Simulation summary

| compound | space group | system | functional | minimum principal value of the onsite force-constant tensor Φ_ii of the erbium atom [eV/Å²] | on-site force constant of Er along the intermediate principal axis [eV/Å²] | on-site IFC of Er (stiffest axis) [eV/Å²] |
|---|---|---|---|---|---|---|
| wurtzite AlN | P63mc | Er on Al's site, neutral | r2SCAN | 21.5 | 26.5 | 26.5 |